Computed values

r²SCAN predicts that Ir2Pt [P-3m1, No. 164] has an optical reflectivity R at 450 nm of 73 %, an optical reflectivity R at 550 nm of 74 %, an optical reflectivity R at 633 nm of 78 % and an optical reflectivity R at 650 nm of 79 %.
r²SCAN predicts that Y3Pt2Sn3 [P-62m] has an optical reflectivity R at 450 nm of 52 %, an optical reflectivity R at 550 nm of 49 %, an optical reflectivity R at 633 nm of 58 % and an optical reflectivity R at 650 nm of 58 %.
r²SCAN predicts that ZrAgAl [Pnma, No. 62] has an optical reflectivity R at 450 nm of 48 %, an optical reflectivity R at 550 nm of 50 %, an optical reflectivity R at 633 nm of 54 % and an optical reflectivity R at 650 nm of 54 %.
r²SCAN predicts that HfZr2Ir2PdAl3 [Amm2, No. 38] has an optical reflectivity R at 450 nm of 53 %, an optical reflectivity R at 550 nm of 55 %, an optical reflectivity R at 633 nm of 55 % and an optical reflectivity R at 650 nm of 55 %.
r²SCAN predicts that Pd8PtIn2 [C2/m, No. 12] has an optical reflectivity R at 450 nm of 57 %, an optical reflectivity R at 550 nm of 61 %, an optical reflectivity R at 633 nm of 64 % and an optical reflectivity R at 650 nm of 65 %.
r²SCAN gives MgCu5In2 [P4/mmm, No. 123] an optical reflectivity R at 450 nm of 59 %, an optical reflectivity R at 550 nm of 52 %, an optical reflectivity R at 633 nm of 41 % and an optical reflectivity R at 650 nm of 39 %.
r²SCAN predicts that Y3Ag4Si4 [Immm] has an optical reflectivity R at 450 nm of 48 %, an optical reflectivity R at 550 nm of 47 %, an optical reflectivity R at 633 nm of 48 % and an optical reflectivity R at 650 nm of 49 %.
r²SCAN gives NbW2Mo8 [C2/m, No. 12] an optical reflectivity R at 450 nm of 59 %, an optical reflectivity R at 550 nm of 58 %, an optical reflectivity R at 633 nm of 61 % and an optical reflectivity R at 650 nm of 61 %.